DFT results

| crystal | case | method | remark | potential energy with respect to the substrate at rest and the projectile at infinite separation [eV] |
|---|---|---|---|---|
| reconstructed β-Si3N4(0001) without any termination | one impact of a neutral 25 eV Ar atom, incident along the surface normal, impact point 0.1 Å from the centre of the widest gap among the topmost atoms, path 0.24 Å from N at 1.7 Å below the top and 1.54 Å from Si at 1.9 Å below the top, substrate at 0 K, snapshot at maximum force on the projectile | RPBE on r2SCAN geometries | not checked against measurements; one trajectory, not a mean | 10.57 |
| Si(100)-(2×1) surface with all dimers doubly occupied by F (one per dimer atom) | one impact of a neutral 25 eV Xe atom, normal-incidence trajectory, lateral offset 1.31 Å from Si (2.5 Å below top) and 0.63 Å from Si (3.9 Å below top), T = 0 K, evaluated when the force on the projectile is greatest | r2SCAN+rVV10 on r2SCAN geometries | not checked against measurements; one trajectory, not a mean | 10.11 |
| bare monoclinic HfO2(-111) | one impact of a neutral 50 eV Xe atom, incident along the normal, aimed at a point 0.1 Å from the highest Hf atom, on a line that passes 1.69 Å from O at the top and 0.10 Å from Hf 0.9 Å below the top, slab at 0 K, at the moment of the greatest force on the projectile | RPBE on r2SCAN geometries | not checked against measurements; one trajectory, not a mean | 32.19 |